{"formula": "CoPt₈", "sg": "I4/mmm, No. 139", "xc": "r²SCAN+rVV10", "density of states within about 0.2 eV of the Fermi energy [states/eV per atom]": 1.026, "spin polarization near the Fermi level [%]": -17.42, "maximum site-projected spin moment [μ_B]": 2.334}
{"formula": "ScPb", "sg": "Cmcm, No. 63", "xc": "LDA (VWN)", "density of states within about 0.2 eV of the Fermi energy [states/eV per atom]": 0.669, "mean carrier speed at the Fermi energy [10⁵ m/s]": 4.094}
{"formula": "ordered Hf₂In₀.₅Al₀.₅", "sg": "P-6m2, No. 187", "xc": "HSE12", "density of states within about 0.2 eV of the Fermi energy [states/eV per atom]": 0.662, "shear modulus (VRH average) [GPa]": 62.11, "E_Hill [GPa]": 158.3, "elastic stiffness c11 [GPa]": 203.5, "elastic stiffness c12 [GPa]": 112.0, "elastic stiffness c13 [GPa]": 47.60}
{"formula": "BaSnN₂", "sg": "I-42d, No. 122", "xc": "SOGGA", "remark": "without LO-TO splitting", "highest-frequency Γ mode without LO–TO splitting [cm-1]": 663}
{"formula": "ScZr₃C", "sg": "Pm-3m, No. 221", "xc": "HSE06 hybrid DFT", "bulk modulus B [GPa]": 125}
{"formula": "HfZr₂Cu", "sg": "P4/mmm, No. 123", "case": "+0.8% biaxial strain in the (001) plane", "xc": "r2SCAN meta-GGA", "relative change in the (001) interplanar spacing [%]": -0.919}
{"formula": "Ga₄SnSb₂Te", "sg": "I-42m, No. 121", "case": "at 4 GPa", "xc": "r2SCAN meta-GGA", "relative volume change [%]": -6.759}
{"formula": "La2Ni3Si", "sg": "P-6m2", "xc": "SevenNet-l3i5 (machine-learned potential)", "remark": "without LO-TO splitting", "highest-frequency Γ mode without LO–TO splitting [cm-1]": 296}